First-principles data

Crystal  System  Method  Remark  Result
wurtzite Al0.67Sc0.33N alloyed with Ga at 8.33% of the cation sites  Al28Sc16Ga4N48 SQS (one configuration), (0001) film strained biaxially by +2%, homogeneous +P to -P or reverse switching through the layered hexagonal structure  r2SCAN+rVV10  not checked against measurements  transition-state energy for polarization switching, relative to the initial polar state 129.5 meV per formula unit; energy offset of the reversed-polarization state from the starting state, without dopant migration 2.6 meV per formula unit
initially unpassivated TiN(100) with hydrogen adsorbed to an areal density of 22.4 atoms/nm²  simulation cell with a 0.71 nm² cross-section parallel to the surface  r2SCAN+rVV10  a rebuilt layer, which a real surface needn't reach; from a provisional projection  ⟨ICOHP⟩ of H–N bonds, added H bound to 1 N -8.85 eV; ICOBI-derived mean bond order of H–N bonds formed by added H having 1 N in the first coordination shell 0.84
first transition state in the aqueous cleavage of the Si-N bond of Si(OH)2-NH in the ring Si(OH)2NH(SiH2NH)3 (a cluster model of silicon nitride) by HF  3 further explicit waters, etchant at 1 mol/L, associative path; at this point: Si-F forms  ωB97M-V/SMD//B3LYP-D4  -  Si-N WBO (bond to leaving group) 0.76; IAO-derived charge of the silicon center 1.84 e; IAO-derived partial atomic charge on the N being displaced -1.20 e; WBI of the forming Si–F bond 0.17
NH3/GaSb(110) adsorption system with a bare substrate  0.63 intact molecules per nm²  RPBE-D3//r2SCAN+rVV10  the same calculation in r2SCAN+rVV10 missed its lab check  adsorption energy (negative if bound) -0.95 eV
Ru(0001) surface with a 1/4 ML p(2×2) oxygen adlayer in hcp hollow sites  O atom (in ClMoO2; bonded to Mo, and to Ru of the surface; one of 2 alike) of reacted MoO2Cl2 (split into ClMoO2 (on O and Ru) and Cl (on Ru)), 0.99 nm⁻² coverage  r2SCAN ΔSCF on r2SCAN+rVV10 geometries  not checked against measurements; other products may be lower  ΔEB(O 1s) relative to Mo-bonded O in MoO2Cl2 gas with the surface's pre-adsorption work function added -3.26 eV; initial-state O 1s chemical shift referenced to Mo-bonded O in the free MoO2Cl2 molecule, after adding the surface's pre-adsorption work function -0.34 eV; final-state contribution to the O 1s core-level shift relative to O bonded to Mo in gas-phase MoO2Cl2, with the work function of the adsorbate-free surface added -2.92 eV
clean (110)-oriented NiAl surface  surface Ni atom (bonded to 6 Al and 4 Ni, and to C of the adsorbate; level with the adsorbate-free surface's top heavy atom; one of 2 alike) beside intact adsorbed W(CO)6, 1.08 nm⁻² coverage  r2SCAN on r2SCAN+rVV10 geometries  at best metastable, as a reacted form is lower  net Bader charge of the nickel atom in the ground state -1.22 e; q_Bader(Ni) with the core hole (hole charge included) -0.57 e
Si(100)-(2×1), with one H on each dimer atom, carrying the product of MoO2Br2 → MoOBr2(H)* + O* (with what it took from the surface in brackets)  reaction MoHOBr2* + H2 → MoH2Br2(OH)*, cell footprint 1.18 nm²  r2SCAN+rVV10  not checked against measurements; a higher saddle may lie on the way  activation energy Ea referenced to the adsorbed state 1.44 eV; apparent activation energy relative to the separated reactants 1.39 eV
the product complex of the gas-phase ligand exchange Cu(dmap)2 + AlH3 → CuH(dmap) + AlH2(dmap)  doublet; dmap: 1-dimethylamino-2-propoxide  ωB97X-D3(BJ)  -  Mayer bond order of the extra oxygen–aluminum bond connecting the two reactant fragments 0.59; q_Hirshfeld (first reactant fragment) 0.28 e; summed atomic spin populations Σρ_spin of the reactant 1 fragment 0.72